First-principles data

Formula; Theory; Remark; Minimum energy thermochemically required for the reaction at 0 K [eV]
Cl⁻ production by DEA to gas-phase MoCl2(OH) with MoCl(OH) as the neutral fragment; ωB97M-V//ωB97X-D3(BJ); not checked against measurements; 0.57
gas-phase dissociative electron attachment e⁻ + SnCl3(OEt) → SnCl3 + OEt⁻; ωB97M-V//ωB97X-D3(BJ); not checked against measurements; 1.48
the gas-phase dissociative ionization e⁻ + HfOI → HfI + O⁺ + 2 e⁻; PBE0-D3(BJ)//ωB97X-D3(BJ); not checked against measurements; 21.51
reaction Pt(CO)3(g) + e⁻ → Pt(CO)2⁺(g) + CO(g) + 2e⁻; r2SCAN-D4//ωB97X-D3(BJ); not checked against measurements; 10.53